- orthorhombic Ga3IrHf3 [Cmcm]: DFT (r2SCAN) density of states at the Fermi level with spin-orbit coupling 0.48 per eV per atom
- orthorhombic C2H2ClN3 [Pca2_1]: r²SCAN+rVV10 shifted to the HSE06 gap energy at which direct absorption first reaches 1 per micrometre 6.10 eV, theoretical excess of the optical onset over the energy gap 0.10 eV, energy at which direct absorption first reaches 10 per micrometre 6.31 eV, 589 nm absorption coefficient due to k-conserving transitions 0.00 per μm, limiting efficiency of a 0.5-micrometre-thick solar cell based on the direct absorption spectrum 0.0 %
- monoclinic USr2Tl2S6 [C2/m]: r²SCAN+rVV10 energy separation between the two highest valence bands 0.11 eV
- trigonal Sc3Sb2S [P-3m1]: DFT (r2SCAN) density of states at the Fermi level with spin-orbit coupling 0.32 per eV per atom